Calculated properties

underdense amorphous InGaZnO4 of density 4.75 g/cm³, Ga atom (bonded to 4 O at 1.80 to 1.93 Å), melt-quench model no. 5, without defects
functional: r2SCAN meta-GGA
remark: such values missed their lab check; a learned potential made the glass; the sign means little, as η is near 1
C_Q(⁷¹Ga): -22.9 MHz
ηQ: 0.96

reaction CO2* → CO* + O* on Al/Ni-terminated NiAl(110) precovered with 4.3 CO per nm², simulation cell of 0.94 nm² in the surface plane
functional: r2SCAN+rVV10//rev-vdW-DF2
remark: not checked against measurements
ΔrE for separately adsorbed species: -1.02 eV

C/W2N(001) (single adatom, clean surface, tetragonal β-Mo2N structure type)
functional: rev-vdW-DF2
remark: not checked against measurements; the surface is metastable, as it has a lower form; one such structure, met by chance
Ead from the free atom, after surface incorporation or rearrangement: -8.155 eV

reaction HfCpN* → HfN* + (Cp)* on Hf/N-terminated HfN(100)
functional: optB88-vdW//rev-vdW-DF2
remark: this method puts whole depositions too far uphill; the program warned about an electronic state
ΔrE for separately adsorbed species: 0.46 eV

gaseous TaCl4(NH3), name: amminetetrachlorotantalum
functional: ωB97M-V//ωB97X-D3(BJ)
remark: not checked against measurements
adiabatic electron affinity: 1.64 eV

gas-phase reaction HfI4 + cyclo[OSiH2OSiH2] → Hf(OSiH2OSiH2I)I3, second reactant: a molecular model of a siloxane ring of two Si; surface modeled: silica
functional: transition-state theory with Eckart tunneling on ωB97M-V//ωB97X-D3(BJ)
remark: not checked against measurements; overstated, as the saddle lies below the reactants
log10 of the fraction of collisions leading to reaction at 100 °C (high-pressure limit): 0.0
log10 of the fraction of collisions leading to reaction at 200 °C (high-pressure limit): -0.3
log10 of the fraction of collisions leading to reaction at 300 °C (high-pressure limit): -0.9
log10 of the fraction of collisions leading to reaction at 400 °C (high-pressure limit): -1.4

HNEtMe adsorbed on bare Mo(110), coverage 0.89 per nm², intact
functional: rev-vdW-DF2
shortest bond from adsorbate N to surface Mo: 2.35 Å

porous organosilicate glass (SiCOH) with two methyl groups to three Si (modelled as Si27C18O45H54), one H2O molecule, at one cell's lowest site, centred 2.34 Å from the nearest atom of the undisturbed glass, closest contact H to O 1.99 Å, at rest
functional: r2SCAN+rVV10
remark: the glass is a bond-switching model
molecular Bader charge: -0.03 e
longest intramolecular bond length: 0.970 Å
displacement of the most displaced atom of the amorphous host: 0.24 Å
distortion energy of the glass matrix: 0.04 eV